Crystal, Symmetry, Functional, Calculated energy band gap [eV]
monoclinic Be3 Ge4 Mg1 P8, C2, HSE12, 1.99